DFT results

Calculations on the (110) facet of HfTaC2 (P4/mmm) (slab thickness = 4.5 Å) with PBEsol yield a surface energy σ of 2.06 J m⁻².

Calculations on the (11-20) facet of wurtzite zinc sulfide (slab thickness = 7.7 Å) with PBEsol (remark: doubtful: it includes the strain energy of another functional's geometry) yield a surface energy σ of 0.55 J m⁻².

Calculations on the (010) facet of ordered W0.5Mo0.5 (Cmmm) (slab thickness = 9.0 Å) with PBE yield a surface energy σ of 3.07 J m⁻².

With PET-OMat-S (machine-learned potential), we obtain for the (100) facet of ThBi2 (P4/nmm) (slab thickness = 9.0 Å) a surface energy σ of 0.77 J m⁻².

Calculations on the (11-20) facet of RuIr (P-6m2) (slab thickness = 9.6 Å) with PBEsol (remark: doubtful: it includes the strain energy of another functional's geometry) yield a surface energy σ of 3.82 J m⁻².

With rSCAN, we obtain for the (100) facet of PdNiGeSi (Pmn21) (slab thickness = 3.5 Å) (remark: doubtful: it includes the strain energy of another functional's geometry) a surface energy σ of 1.25 J m⁻².

With PET-OMat-S (machine-learned potential), we obtain for the (100) surface of MnP-type PdSi (Pnma) (11.1 Å film) a surface energy σ of 1.37 J m⁻².

Calculations on the (11-20) facet of TaNbC (P3m1) (slab thickness = 7.8 Å) with PET-OMAD-S (machine-learned potential) yield a surface energy σ of 3.33 J m⁻².

Calculations on the (11-20) facet of ordered AlP0.5As0.5 (R3m) (slab thickness = 7.9 Å) with SCAN (remark: doubtful: it includes the strain energy of another functional's geometry) yield a surface energy σ of 0.94 J m⁻².

Calculations on the (11-20) facet of ordered In0.5Al0.5As0.5Sb0.5 (P3m1) (slab thickness = 8.6 Å) with PBEsol yield a surface energy σ of 0.51 J m⁻².

With PBEsol, we obtain for the (110) surface of rock-salt LiCl (Fm-3m) (7.2 Å film) a surface energy σ of 0.35 J m⁻².

With MACE-MPA-0 (machine-learned potential), we obtain for the (010) surface of Mg3ZnO4 (C2/m) (6.0 Å film) a surface energy σ of 1.82 J m⁻².